First-principles data

formula, symmetry, theory, remark, ΔE_mix vs. Pmmm Ca2IrPtN2 and Pmmm Ca2IrPdN2 [meV atom⁻¹]
PtPdIr2Ca4N4, Fmmm, DFT (LDA), doubtful: it includes the strain energy of another functional's geometry, -1.056